compound; space group; method; density of states within about 0.4 eV of the Fermi level [states/eV per atom]
Pt1 Se3 Te1 Zr1; P3m1; r2SCAN+D3(BJ); 0.190